Simulation summary

Within r2SCAN+rVV10//rev-vdW-DF2, the HCOOH adsorbate on Ir(111) precovered with ethylcyclopentadienyl at an areal density of 1.2 nm⁻² (1.61 nm² surface supercell) (remark: the same calculation in rev-vdW-DF2 missed its lab check on clean surfaces; the clean surface's cell may differ in width) is found to have a change in E_ads with respect to the pristine surface (positive = less strongly bound) of 0.11 eV.